Compound  Symmetry  Case  Method  Remark  Result
K₂BiSbF₁₂  Cmmm  +3% [100] uniaxial strain, lateral dimensions fixed  PBE+D3(BJ)  -  strain-induced change in total energy 1.562 meV atom⁻¹; uniaxial stress σ (positive in tension) 0.862 GPa
Ti₂NBr  Pmm2  +1.5% equibiaxial strain in (001), other strain components zero  MACE-MPA-0 (machine-learned potential)  -  strain-induced change in total energy 3.757 meV atom⁻¹; mean in-plane stress σ∥ (positive = tensile) 2.672 GPa
InGaPAs  P3m1  ε_[0001] = +2.25%, uniaxial  PBE  -  strain-induced change in total energy 4.600 meV atom⁻¹; uniaxial stress σ (positive in tension) 2.573 GPa
TiCo₆Ge₆  P6/mmm  -2% equibiaxial strain in (112̄0)  MACE-MPA-0 (machine-learned potential)  -  strain-induced change in total energy 12.62 meV atom⁻¹; mean in-plane stress σ∥ (positive = tensile) -8.008 GPa
LaZnPO  P4/nmm  -1% biaxial strain in the (100) plane  PET-OMAD-S (machine-learned potential)  -  strain-induced change in total energy 1.381 meV atom⁻¹; mean in-plane stress σ∥ (positive = tensile) -1.279 GPa
Ge2Al2Te5  P-3m1  -1.2% biaxial strain in the (0001) plane  LDA  -  strain-induced change in total energy 2.494 meV atom⁻¹; mean in-plane stress σ∥ (positive = tensile) -1.276 GPa
In₂CS  P3m1  -1% equibiaxial strain in (0001)  MACE-MPA-0 (machine-learned potential)  -  strain-induced change in total energy 1.482 meV atom⁻¹; mean in-plane stress σ∥ (positive = tensile) -1.192 GPa
monoclinic TiO  -  +1% equibiaxial strain in (001)  SevenNet-l3i5 (machine-learned potential)  -  strain-induced change in total energy 1.825 meV atom⁻¹; mean in-plane stress σ∥ (positive = tensile) 2.641 GPa
WSSe  -  atomically thin sheet, ε_biax = +0.8% in plane  r2SCAN  -  strain-induced change in total energy 1.932 meV atom⁻¹; average in-plane stress (tensile positive) 1.342 N/m
CoNi₃  R3̄m  +1.5% equibiaxial strain in (0001)  PET-OMat-S (machine-learned potential)  -  strain-induced change in total energy 6.117 meV atom⁻¹; mean in-plane stress σ∥ (positive = tensile) 5.855 GPa
chalcopyrite AgGaSe₂  -  +4.5% equibiaxial strain in (001)  PET-MAD-S 1.6+D3(BJ) (machine-learned potential)  -  strain-induced change in total energy 13.97 meV atom⁻¹; mean in-plane stress σ∥ (positive = tensile) 2.020 GPa
SiO2  P6222  -2% biaxial strain in the (0001) plane  PET-MAD-S 1.6 (machine-learned potential)  -  strain-induced change in total energy 4.862 meV atom⁻¹; mean in-plane stress σ∥ (positive = tensile) -2.839 GPa
ScGaN₂  P4/mmm  ε_[100] = -1.6%, uniaxial  PET-OMAD-S (machine-learned potential)  -  strain-induced change in total energy 3.504 meV atom⁻¹; uniaxial stress σ (positive in tension) -6.911 GPa
Ru3PtRh2  P3m1  -3% biaxial strain in the (0001) plane  PBEsol  doubtful: it includes the strain energy of another functional's geometry  strain-induced change in total energy 71.54 meV atom⁻¹
HfZr2TiO8  C222  +4.5% shear strain between [010] and [100]  SCAN  -  strain-induced change in total energy 2.626 meV atom⁻¹; shear stress component 1.205 GPa
Y₂ZrO₅  Pnma  ε_[001] = +1%, uniaxial  PBEsol  -  strain-induced change in total energy 0.586 meV atom⁻¹; uniaxial stress σ (positive in tension) 1.533 GPa
hexagonal Pd₂Ge  P6̄2m  +3% equibiaxial strain in (101̄0)  PET-OMat-S (machine-learned potential)  -  strain-induced change in total energy 9.229 meV atom⁻¹; mean in-plane stress σ∥ (positive = tensile) 2.946 GPa
GaSc₃O₆  R3  +2% equibiaxial strain in (0001)  PET-OMAD-S (machine-learned potential)  -  strain-induced change in total energy 10.06 meV atom⁻¹; mean in-plane stress σ∥ (positive = tensile) 7.144 GPa
Rb₂NaBiCl₆  P4/mmm  +2% equibiaxial strain in (001)  LDA  -  strain-induced change in total energy 5.341 meV atom⁻¹; mean in-plane stress σ∥ (positive = tensile) 1.346 GPa
TiPdGe  P6̄2m  -1% equibiaxial strain in (0001)  SevenNet-0 (machine-learned potential)  -  strain-induced change in total energy 1.029 meV atom⁻¹; mean in-plane stress σ∥ (positive = tensile) -1.069 GPa
Pb₅S₃Se₂  R3̄m  +3% equibiaxial strain in (0001)  PET-OMAD-S (machine-learned potential)  -  strain-induced change in total energy 7.890 meV atom⁻¹; mean in-plane stress σ∥ (positive = tensile) 1.587 GPa
Al₂NP  R3m  ε_[11̄00] = +0.5%, uniaxial  LDA  -  strain-induced change in total energy 0.105 meV atom⁻¹; uniaxial stress σ (positive in tension) 0.508 GPa
Tl5Te3  I4/mcm  +2% biaxial strain in the (100) plane, other dimensions held  PBEsol  doubtful  strain-induced change in total energy 5.400 meV atom⁻¹
CoCu₂  I4/mmm  +2% equibiaxial strain in (110), other strain components zero  MACE-MPA-0 (machine-learned potential)  -  strain-induced change in total energy 8.283 meV atom⁻¹; mean in-plane stress σ∥ (positive = tensile) 5.420 GPa
vacancy-ordered double perovskite Cs₂PtI₆  -  +2.4% equibiaxial strain in (001)  SevenNet-l3i5+D3(BJ) (machine-learned potential)  -  strain-induced change in total energy 1.727 meV atom⁻¹; mean in-plane stress σ∥ (positive = tensile) 0.270 GPa
WMoS2Se2  P3m1  +2.4% biaxial strain in the (0001) plane, other dimensions held  PBE+D3(BJ)  -  strain-induced change in total energy 16.61 meV atom⁻¹; mean in-plane stress σ∥ (positive = tensile) 5.693 GPa
Cs2NiO2  I4/mmm  -0.8% biaxial strain in the (001) plane  SevenNet-l3i5+D3(BJ) (machine-learned potential)  -  strain-induced change in total energy 0.439 meV atom⁻¹; mean in-plane stress σ∥ (positive = tensile) -0.338 GPa
Ba₂SrTi₃O₉  Pmm2  ε_[010] = +2%, uniaxial  PBE  -  strain-induced change in total energy 3.043 meV atom⁻¹; uniaxial stress σ (positive in tension) 3.730 GPa
wurtzite AlN  P6₃mc  ε_[0001] = +2.4%, uniaxial  PBE+D3(BJ)  -  strain-induced change in total energy 6.122 meV atom⁻¹; uniaxial stress σ (positive in tension) 7.904 GPa
3R-CuInO₂  -  -1.6% equibiaxial strain in (112̄0)  SevenNet-l3i5 (machine-learned potential)  -  strain-induced change in total energy 5.581 meV atom⁻¹; mean in-plane stress σ∥ (positive = tensile) -3.973 GPa
BaSrZrSnO6  F-43m  -2% biaxial strain in the (001) plane  PET-MAD-S 1.6 (machine-learned potential)  -  strain-induced change in total energy 13.50 meV atom⁻¹; mean in-plane stress σ∥ (positive = tensile) -7.936 GPa
LaSnAlTiO₆  F4̄3m  ε_[001] = -1.2%, uniaxial  PBEsol  -  strain-induced change in total energy 1.340 meV atom⁻¹; uniaxial stress σ (positive in tension) -3.086 GPa